DFT results

r2SCAN gives an W atom inserted into amorphous Ta₃N₅ (for q = +3, averaged over cells with only the lowest-energy site of each counted) (remark: this method missed its lab check; a learned potential made the glass; charge or spin leaves the guest in some cells; an electronic state is unsure) a shortest W–X distance (X = any atom) of 1.88 Å.